a (100)-oriented Ru2USi2 surface (I4/mmm, tetragonal) (slab thickness = 4.1 Å) was studied in DFT (PBEsol) (remark: not the ground state), where its γ_surf equals 2.34 J/m².
a (110)-oriented Ni2Sc3Mg surface (P4/mmm, tetragonal) (slab thickness = 8.9 Å) was studied in r2SCAN meta-GGA, where its γ_surf equals 1.25 J/m².